We ran PBEsol on HSE06 geometries on O_i–O_i in corundum (alumina) (charge -1, spin 1/2, about C1 symmetry, nucleus: Al with 6 O at 1.84 to 2.04 Å, 1.85 Å from the atom with the most spin) (remark: this charge is never the stable one; the isotropic part lacks core polarization) and found that its isotropic ²⁷Al hyperfine coupling a is -22.2 MHz and its axial ²⁷Al hyperfine coupling b (A∥ = a + 2b) is -1.00 MHz.